Ca3Y (space group No. 129), neutral calcium-site vacancy (VCa) (site 1 of 3), 32-site supercell by r2SCAN -> mean outward NN displacement Δr around the defect -0.007 Å, maximum atomic displacement in the host lattice 0.041 Å
Y6PdIn2 (space group No. 189), neutral indium-site vacancy (VIn), 27-site supercell by r2SCAN -> mean outward NN displacement Δr around the defect -0.030 Å, maximum atomic displacement in the host lattice 0.455 Å
Sc2ZnSnN4 (space group No. 6), neutral tin-on-scandium antisite defect (SnSc) (site 2 of 2), 32-site supercell by r2SCAN -> mean outward NN displacement Δr around the defect -0.017 Å, maximum atomic displacement in the host lattice 0.057 Å
MnAgAl2 (space group No. 123), neutral manganese-site vacancy (VMn), 32-site supercell by r2SCAN -> mean outward NN displacement Δr around the defect -0.039 Å, maximum atomic displacement in the host lattice 0.114 Å
Rh2In5 (space group C2/m), neutral In vacancy (14-fold site), 28-atom cell by r2SCAN -> mean outward NN displacement Δr around the defect -0.041 Å, maximum atomic displacement in the host lattice 0.371 Å
ZrTa2MoS8 (space group Pmm2), neutral Ta vacancy (site 2 of 2), 24-atom cell by r2SCAN+rVV10 (remark: doubtful: the cell, or its vacuum, may be too small for this result) -> mean outward NN displacement Δr around the defect 0.136 Å, maximum atomic displacement in the host lattice 0.697 Å
TaCo2Ni (space group No. 123), neutral cobalt-site vacancy (VCo), 32-site supercell by r2SCAN -> mean outward NN displacement Δr around the defect -0.009 Å, maximum atomic displacement in the host lattice 0.079 Å
MgAuIn (space group No. 189), neutral gold-on-magnesium antisite defect (AuMg), 27-site supercell by r2SCAN -> mean outward NN displacement Δr around the defect 0.003 Å, maximum atomic displacement in the host lattice 0.197 Å
Sn3Si2 (space group Cm), neutral Sn vacancy (site 5 of 6), 30-atom cell by r2SCAN -> mean outward NN displacement Δr around the defect -0.499 Å, maximum atomic displacement in the host lattice 0.561 Å
ScGeSe (space group P4/nmm), neutral Ge vacancy, 24-atom cell by r2SCAN -> mean outward NN displacement Δr around the defect 0.059 Å, maximum atomic displacement in the host lattice 0.096 Å
Ba2SnGe (space group P21/m), neutral Ba vacancy (next to 8 Ba, 3 Ge and 4 Sn), 32-atom cell by r2SCAN -> mean outward NN displacement Δr around the defect -0.029 Å, maximum atomic displacement in the host lattice 0.167 Å
YCoIn5 (space group No. 123), neutral cobalt-site vacancy (VCo), 28-site supercell by r2SCAN -> mean outward NN displacement Δr around the defect -0.020 Å, maximum atomic displacement in the host lattice 0.024 Å